{"formula": "c-elemental silicon", "case": "Cr–C defect pair (Cr(i)–C(Si)), lowest-energy configuration for each charge state", "xc": "DFT-HSE06", "remark": "the pair may not be bound", "defect level E(+1/0) − Ev, hydrostatic strain with ΔV/V₀ = -1.5% [eV]": 0.675, "defect level E(+1/0) − Ev, hydrostatic strain with ΔV/V₀ = +1.5% [eV]": 0.547, "(+1/0) transition level above the valence band maximum under -2% biaxial (001) in-plane strain, for the lowest-energy orientation [eV]": 0.665, "(+1/0) transition level above the valence band maximum under +2% biaxial (001) in-plane strain, for the lowest-energy orientation [eV]": 0.342, "CTL (+1/0) from the valence band edge at -1% strain, [110] uniaxial loading, most favourable orientation [eV]": 0.517, "CTL (+1/0) from the valence band edge at +1% strain, [110] uniaxial loading, most favourable orientation [eV]": 0.472}
{"formula": "SiO2/Si(001) interface", "case": "Si dangling bond (backed by three Si, a model of the Pb1 centre) near the interface, 0.6 Å into the Si from interface 2, total charge 0, reaction: Si• + H2 → Si-H + H", "xc": "HISS", "remark": "one path at one site in one model; the same calculation in HSE06 missed its lab check", "forward activation energy [eV]": 1.02}
{"formula": "a-Ga-Zn-O (cation ratio Ga:Zn = 5:1)", "case": "O atom (bonded to 3 Ga; to 4 Ga without the defect; 2.40 Å from the defect) at an O vacancy holding two H (charge +2; as one H on metal and a hydroxyl; the missing O was bonded to 2 Ga and 2 Zn; nearest metals Ga at 1.8 Å, Zn at 2.2 Å, Ga at 2.3 Å, Zn at 2.5 Å and Ga at 3.2 Å)", "xc": "DFT-r2SCAN", "remark": "such values missed their lab check; a learned potential made the glass", "¹⁷O NMR quadrupolar coupling parameter C_Q [MHz]": 5.43, "quadrupole asymmetry parameter η": 0.08}
{"formula": "gaseous Si(nPr)(OMe)", "case": "name: methoxo(propyl)silicon", "xc": "B2GP-PLYP-D3(BJ)//ωB97X-D3(BJ)", "remark": "not checked against measurements", "vertical IP [eV]": 8.01, "ionization energy (adiabatic) [eV]": 7.54, "adiabatic electron affinity Eea [eV]": 0.13, "VDE of the anion [eV]": 0.31}
{"formula": "the gas-phase dissociative ionization e⁻ + TiCl(OMe) → Ti(OMe)⁺ + Cl + 2 e⁻", "xc": "B2GP-PLYP-D3(BJ)//ωB97X-D3(BJ)", "remark": "not checked against measurements", "thermodynamic energy threshold E_thr at 0 K [eV]": 11.36}
{"formula": "H at an interstitial site in amorphous In-Ga-Zn oxide (In:Ga:Zn = 1:4:1 at. ratio)", "case": "N = 174 atoms, sample 7", "xc": "HSE06 (relaxed in HSE06)", "remark": "a learned potential made the glass; the activation energy is too high, to judge by measurements", "activation energy for long-range migration out of the deepest trap site, charge +1 [eV]": 1.30}
{"formula": "tetragonal SnO2 (P42/mnm) with 4.17% of the Sn atoms replaced by As (1.1×10²¹ cm⁻³)", "case": "periodic neutral impurities, r2SCAN lattice of the undoped host, spin-orbit coupling neglected", "xc": "DFT-r2SCAN", "remark": "the same calculation in HSE06 missed its lab check", "m*_opt ∥ c (undoped host, rigid bands, same n) [m₀]": 0.356, "optical effective mass for E ⊥ c (pure host, rigid bands, equal electron count) [m₀]": 0.435}
{"formula": "germanium", "sg": "P6_3/mmc, #194", "case": "extrinsic SF on (0001)", "xc": "HSE06 on r2SCAN geometries", "remark": "not checked against measurements", "planar fault energy [mJ/m²]": -112}
{"formula": "β-Si3N4(0001) slab terminated by 6.0 NH2 and 6.0 NH per square nanometer of surface", "case": "Hf atom (in C6H19HfN4; bonded to 3 N, and to 2 N of the surface) of the adsorbed product of the step N-Hf(NEtMe)3* + N2H4 → N-Hf(NEtMe)2(NHNH2)* + HNEtMe (earlier: Hf(NEtMe)4 binds at N-H and loses NEtMe as HNEtMe), adsorbed at an areal density of 0.67/nm²", "xc": "r2SCAN ΔSCF on r2SCAN+rVV10 geometries", "remark": "not checked against measurements; the product may have lower forms; less sure for a transition metal in a compound", "Hf 4f7/2 binding energy shift relative to Hf bonded to 4 N in gas-phase Hf(NEtMe)4 [eV]": -0.96, "initial-state part of the Hf 4f7/2 shift (relative to Hf bonded to 4 N in gaseous Hf(NEtMe)4) [eV]": -0.16, "final-state (screening) part of the Hf 4f7/2 shift (relative to Hf bonded to 4 N in gaseous Hf(NEtMe)4) [eV]": -0.80}
{"formula": "initially bare α-Al2O3(0001) with 0.7 × 10¹⁴ O atoms/cm² each replaced by 2 Cl", "case": "1.37 nm² supercell", "xc": "r2SCAN+rVV10", "HOMO level of the slab relative to vacuum [eV]": -7.36, "lowest unoccupied state of the slab, referenced to the vacuum level [eV]": -2.65}
{"formula": "the reaction Mo(CH2CHCH2)Cp(CO)* → Mo(CH2CHCH2)(CO)* + (Cp)* on Mo(110)", "xc": "RPBE//rev-vdW-DF2", "remark": "DFT didn't follow the whole path", "activation barrier relative to the adsorbed reactant [eV]": 1.14}
{"formula": "an isolated pair of neutral Be and Ca atoms", "case": "lowest electronic state found, head-on collision, by centre-of-mass energy", "xc": "scalar-relativistic Hartree-Fock", "remark": "not checked against measurements", "minimum approach distance at an energy of 1000 eV [Å]": 0.2802, "minimum approach distance at an energy of 3000 eV [Å]": 0.1561}
{"formula": "gas-phase reaction YCp2(OH) → YCp2 + OH", "xc": "a collision-limit estimate on ωB97M(2)//PBE0-D3(BJ)", "remark": "not checked against measurements", "log10 of the upper limit to the high-pressure-limit rate constant (s⁻¹) at 200 °C": -40.8, "log10 of the upper limit to the high-pressure-limit rate constant (s⁻¹) at 300 °C": -30.7, "log10 of the upper limit to the high-pressure-limit rate constant (s⁻¹) at 400 °C": -23.6}
{"formula": "dissociation of adsorbed Ni(CO) into adsorbed Ni and adsorbed CO on the Si-terminated NiSi2(111) surface", "xc": "optB88-vdW//rev-vdW-DF2", "remark": "the same calculation in rev-vdW-DF2 missed its lab check; no saddle was found on the path", "proposed-path barrier height above the adsorbed initial state [eV]": 1.30}
{"formula": "the reaction Al(N(CH3)3)* → Al* + N(CH3)3* on Al/Ir-terminated IrAl(110)", "xc": "harmonic transition-state theory on rev-vdW-DF2", "remark": "this method missed its lab check on barriers", "log10(kf/s⁻¹) at 200 °C": 1.6, "log10(kf/s⁻¹) at 300 °C": 3.7, "log10(kf/s⁻¹) at 400 °C": 5.1, "log10(k_rev/s⁻¹) at 300 °C, per site at unit coverages": 8.1}
{"formula": "gas-phase dissociative ionization e⁻ + SiEtCl2 → SiEtCl⁺ + Cl + 2 e⁻", "xc": "B2GP-PLYP-D3(BJ)//ωB97X-D3(BJ)", "remark": "not checked against measurements", "thermodynamic energy threshold E_thr at 0 K [eV]": 11.67}
{"formula": "adsorbed Ru(c-CCHCHCHCH)(C2H5)(CO)2 on Ru(10-11)", "xc": "rev-vdW-DF2", "remark": "a ligand is bound by another atom than usual; a pose with a barely broken bond is lower; some starts fell apart, so it may be short-lived", "shortest Ru(adsorbate)–Ru(surface) bond length [Å]": 2.59, "nearest surface Ru distance from adsorbate C [Å]": 2.04, "nearest surface Ru distance from adsorbate O [Å]": 2.37, "length of the longest Ru-C bond within the adsorbed species [Å]": 2.09, "longest carbon-carbon bond length in the adsorbate [Å]": 1.52, "r(Ru–O) within the adsorbate [Å]": 2.26}
{"formula": "electron-induced dipolar dissociation (DD) of an isolated Zn(OSiH3) molecule into Zn⁺ and [SiH3O]⁻", "xc": "CCSD(T)//ωB97X-D3(BJ)", "remark": "not checked against measurements", "thermodynamic energy threshold E_thr at 0 K [eV]": 8.32}
{"formula": "gas-phase dissociation TiCl2(NMe2)⁻ → TiCl(NMe2) + Cl⁻", "xc": "ωB97M-V//ωB97X-D3(BJ)", "remark": "not checked against measurements", "fragmentation energy at 0 K [eV]": 2.53}
{"formula": "H-precovered GaN(000-1)", "case": "reaction GaH(g) + H* → GaH2* (insertion in a surface bond) at a surface N atom, H adatoms at 0.75 per surface atom, 1.05 nm² cell", "xc": "transition-state theory on rev-vdW-DF2//r2SCAN+rVV10", "remark": "not checked against measurements", "log10(rate/s⁻¹) per free site from the gas at 1 Torr, 700 °C": 3.8, "log10(rate/s⁻¹) per free site from the gas at 1 Torr, 900 °C": 3.8, "log10(rate/s⁻¹) per free site from the gas at 1 Torr, 1100 °C": 3.8, "log₁₀ of the first-order rate constant for reaction from the adsorbed state, in s⁻¹, at 700 °C": 7.3, "log₁₀ of the first-order rate constant for reaction from the adsorbed state, in s⁻¹, at 900 °C": 8.3, "log₁₀ of the first-order rate constant for reaction from the adsorbed state, in s⁻¹, at 1100 °C": 9.0}
{"formula": "monoclinic hafnium dioxide", "case": "Ag substitutional on Hf (Ag(Hf)), total spin moment of 1 μB in the -2 charge state and 0 μB in the -3 charge state", "xc": "DD-r2SCAN", "remark": "such values missed their lab check", "energy released on relaxing charge state -2 from the equilibrium geometry of charge state -3 to its own [eV]": 1.14, "dimensionless Huang–Rhys coupling constant S for the defect relaxing in charge state -2 from its charge -3 geometry": 45, "effective vibrational energy ħΩ of the charge -2 state along the -2/-3 configuration coordinate [meV]": 20, "energy released on relaxing charge state -3 from the equilibrium geometry of charge state -2 to its own [eV]": 1.30, "dimensionless Huang–Rhys coupling constant S for the defect relaxing in charge state -3 from its charge -2 geometry": 53, "effective vibrational energy ħΩ of the charge -3 state along the -2/-3 configuration coordinate [meV]": 20}
{"formula": "rhombohedral perovskite lanthanum aluminum oxide", "case": "Cu substitutional on Al (Cu(Al)), lowest-energy configuration for each charge state", "xc": "DD-r2SCAN", "remark": "rough, as the host's stress is far from linear; not checked against measurements", "linear pressure coefficient of ε(-1/-2) − E_VBM [meV/GPa]": 38, "rate of change with pressure of EC − ET for the (-1/-2) level [meV/GPa]": -47}
{"formula": "wurtzite aluminium nitride", "sg": "P6_3mc, #186", "case": "W substitutional on Al (W(Al)), each chemical potential set to the energy per atom of the pure element", "xc": "rev-vdW-DF2 with HSE06 band edges", "remark": "not checked against measurements", "E_form (EF at midgap) [eV]": 5.49, "favored charge state for the Fermi level at the gap center [e]": 1}
{"formula": "the gas-phase dissociative ionization e⁻ + Zr(SMe)4 → Zr(SMe)3 + SMe⁺ + 2 e⁻", "xc": "r2SCAN-D4//ωB97X-D3(BJ)", "remark": "not checked against measurements", "thermodynamic energy threshold E_thr at 0 K [eV]": 12.65}
{"formula": "the gas-phase reaction ScCl3 + H2O → ScCl2(OH) + HCl", "xc": "ωB97M(2)//ωB97M-V", "remark": "not checked against measurements; the saddle lies below the separated products; the reactants first form a complex; a lower saddle may have been missed; the barrier from the reactants' complex may be much higher", "single-step enthalpy barrier at 298 K from separated reactants [kJ mol⁻¹]": -31.7}
{"formula": "amorphous multicomponent oxide with In, Ga and Zn cations in a mole ratio of 2:1:1", "case": "O atom (neighbours In at 2.03 Å (which has 5 O), In at 2.10 Å (6 O), In at 2.12 Å (6 O)), sample 6, generated by quenching, no defect introduced", "xc": "LAK ΔSCF on r2SCAN geometries", "remark": "not checked against measurements; a learned potential made the glass", "O 1s BE shift vs. mean O BE of the defect-free film [eV]": -0.59}
{"formula": "wurtzite Al0.75Sc0.25N alloyed with La at 16.7% of the cation sites", "case": "(0001) film, +2% epitaxial strain, one Al28Sc12La8N48 SQS supercell", "xc": "DFT-PBEsol", "remark": "the same calculation in r2SCAN+rVV10 missed its lab check", "kt² [%]": 22.8}
{"formula": "regular Al-O bond near the interface of Al2O3 on Ga-terminated GaAs(001)", "case": "1.2 Å into the amorphous Al2O3 from interface 1, the upper cation-terminated (001) face of GaAs against Al2O3, total charge 0, reaction: Al-O + HF → Al-F + H-O", "xc": "r2SCAN+rVV10", "remark": "one path at one site in one model; the bonds that change differ from those named; may include a change elsewhere in the stack; not checked against measurements", "ETS relative to neutral site + HF(g) [eV]": 0.44, "final-state energy, EFS, with the bare neutral site and HF in the gas phase as the energy zero [eV]": -1.11}
{"formula": "Hf0.5Zr0.5O2:(La,Ta) in the polar Pca2₁ phase, on 6.25% and 6.25% of cation sites respectively", "case": "zero pressure, one Hf14Zr14La2Ta2O64 SQS", "xc": "r2SCAN+rVV10", "remark": "not checked against measurements", "unit-cell edge length a [Å]": 5.272, "b-axis lattice parameter [Å]": 5.079, "c [Å]": 5.097}
{"formula": "bare MgO(100) surface", "case": "Si atom (bonded to 3 Cl and Si) of intact adsorbed Si2Cl6, adsorbed at an areal density of 0.71/nm²", "xc": "r2SCAN ΔSCF on r2SCAN+rVV10 geometries", "remark": "not checked against measurements; a bond of the surface opens", "Si 2p3/2 binding energy shift relative to Si bonded to 3 Cl and Si in gas-phase Si2Cl6 [eV]": -2.03, "ΔBE_initial-state(Si 2p3/2) vs. Si bonded to 3 Cl and Si in Si2Cl6(g) [eV]": -1.09, "Si 2p3/2 final-state shift vs. Si with 3 Cl and one Si as nearest neighbors in Si2Cl6 vapor [eV]": -0.94}
{"formula": "(101) surface of α-cristobalite SiO2 with 4.9 F/nm²", "case": "ligand transfer F* + SiCl(CH3)3 → Cl* + SiF(CH3)3, which hands Cl to a top Si atom (originally bonded to 3 O and 1 F), 1.63 nm² supercell", "xc": "RPBE//r2SCAN+rVV10", "remark": "r2SCAN+rVV10 missed its lab check on barriers", "activation barrier relative to the adsorbed state [eV]": 2.04, "ΔETS (relative to the separated reactants) [eV]": 2.27, "reverse barrier from the adsorbed products [eV]": 1.90, "maximum energy climb along the path through desorption, from any state to a later one [eV]": 2.27}
{"formula": "V2B3", "sg": "Cmcm, #63", "xc": "DFT-r2SCAN", "remark": "not checked against measurements", "spin-summed Fermi surface area [Å⁻²]": 30.2, "⟨vF⟩ [×10⁵ m/s]": 4.39, "Fermi-level DOS per atom [states/(eV atom)]": 0.393}